DFT results

Task: estimate the PBEsol+DMFT result for Hf3Zr3PdSb2 (space group P-62m).
Answer: maximum PM-phase persistent d-shell moment 0.014 μB, largest instantaneous d-shell magnetic moment 0.896 μB and quasiparticle mass renormalisation 1.002